clean (111) facet of Cu2O, ordered monolayer of the alcohol C18H38O (R-OH → RO* + H*, R = octadecyl, H* on a surface anion), 4.84 molecules per nm², 3 per cell; BEEF-vdW on rev-vdW-DF2 geometries (remark: not checked against measurements; a non-stoichiometric surface may be more stable; not every molecule is bonded to the surface; protons moved, so the layer isn't quite the equation's product; includes a rearrangement of the surface); reaction energy per molecule (from the uncoated surface and the gas, negative if favourable) -1.96 eV